DFT results

Task: estimate the r2SCAN meta-GGA result for Au4In2SbSn [#69].
Answer: C11 90.2 GPa, C12 89.3 GPa, C13 49.0 GPa, C22 110 GPa, C23 47.1 GPa and C33 148 GPa

Task: estimate the r²SCAN+U result for Ba2O4V [#14].
Answer: C11 103 GPa, C12 45.0 GPa, C13 47.5 GPa, C22 145 GPa, C23 47.8 GPa and C33 105 GPa

Q: What does r2SCAN meta-GGA give for Ga2Mg3Y [#71]?
A: The C44 is 32.8 GPa, the C55 is 45.5 GPa and the C66 is 30.1 GPa.

Q: What does r²SCAN+U give for sodium titanium pyrophosphate (NaTiP2O7) [#14]?
A: The C44 is 44.1 GPa, the C55 is 31.8 GPa, the C66 is 45.8 GPa, the C15 is 0.6 GPa, the C25 is -10.6 GPa and the C35 is -0.6 GPa.

Q: What does r²SCAN+U give for alpha-sodium vanadyl phosphate?
A: The C46 is 13.6 GPa.

Task: estimate the r²SCAN+rVV10 result for GaS8Zr4 [#166].
Answer: C11 120 GPa, C12 16.6 GPa, C13 -2.0 GPa, C33 28.2 GPa, C44 19.0 GPa and C14 -4.9 GPa

Q: What does r2SCAN meta-GGA give for Y2ScPd [P4/mmm]?
A: The C11 is 118 GPa, the C12 is 36.6 GPa, the C13 is 45.5 GPa, the C33 is 74.5 GPa, the C44 is 34.4 GPa and the C66 is 29.9 GPa.

Q: What does r2SCAN meta-GGA give for SrB4Se7 [Pmn21]?
A: The C11 is 99.7 GPa, the C12 is 31.8 GPa, the C13 is 25.5 GPa, the C22 is 123 GPa, the C23 is 15.5 GPa and the C33 is 130 GPa.

Q: What does r2SCAN meta-GGA give for CMoV [#156]?
A: The C11 is 511 GPa, the C12 is 120 GPa, the C13 is 149 GPa, the C33 is 480 GPa, the C44 is 119 GPa and the C14 is -27.8 GPa.

Q: What does r²SCAN+rVV10 give for manganese(II) thiocyanate (Mn(SCN)2) [#12]?
A: The C11 is 109 GPa, the C12 is 13.1 GPa, the C13 is 8.4 GPa, the C22 is 33.2 GPa, the C23 is 12.2 GPa and the C33 is 25.0 GPa.

Task: estimate the r²SCAN+U result for FeAlW2O8 [P-1].
Answer: C44 108 GPa, C55 135 GPa, C66 98.1 GPa, C14 0.3 GPa, C15 4.2 GPa and C16 -20.0 GPa

Q: What does r2SCAN meta-GGA give for AsBPd6Sr2 [#166]?
A: The C11 is 144 GPa, the C12 is 73.2 GPa, the C13 is 92.3 GPa, the C33 is 144 GPa, the C44 is 41.0 GPa and the C14 is -13.0 GPa.

Task: estimate the r2SCAN meta-GGA result for AlIr4Si3Sr2 [#115].
Answer: C11 233 GPa, C12 109 GPa, C13 110 GPa, C33 193 GPa, C44 67.8 GPa and C66 81.6 GPa

Task: estimate the r2SCAN meta-GGA result for Au5Ca6Ge [#65].
Answer: C11 91.2 GPa, C12 34.5 GPa, C13 37.5 GPa, C22 89.6 GPa, C23 39.0 GPa and C33 91.4 GPa

Task: estimate the r²SCAN+rVV10 result for yttrium dichloride (YCl2) [#160].
Answer: C11 86.0 GPa, C12 26.6 GPa, C13 8.2 GPa, C33 29.9 GPa, C44 7.6 GPa and C14 1.8 GPa

Task: estimate the r²SCAN+rVV10 result for C16H8S3 [Pmn21].
Answer: C44 7.3 GPa, C55 1.9 GPa and C66 9.3 GPa